First-principles data

Formula & Space group & System & Method & Minimum Ni–Si interatomic distance in charge state 0 [Å] \\
\hline
GeSi3 & P-4m2, No. 115 & Ni interstitial, ordered phase of the alloy & HSE06 & 2.27 \\